First-principles data

formula, space group, system, method, remark, ω_max(Γ) [1/cm]
RbCdTlCl6, #149, in the unit cell of CsCdTlCl6, PBEsol, without LO-TO splitting, 236
La2Y2Sn2O, #139, -, SevenNet-l3i5 (machine-learned potential), without LO-TO splitting, 276
Nb3WO8, #221, "uniaxial [111] strain of +2.4%, laterally clamped", HSE06, without LO-TO splitting, 610
HgAl4As4Se, #160, in the unit cell of HgGa4As4Se, r²SCAN, without LO-TO splitting, 395